Compound & System & Theory & d_Ga-C of the breaking bond, before rupture [angstrom] \\
\hline
otherwise clean GaP(110) & reaction CH3* → CH3(g) (desorption of a radical) at a surface Ga atom, a neighbouring P bears nothing, 1.25 nm² cell & r2SCAN+rVV10 & 1.96 \\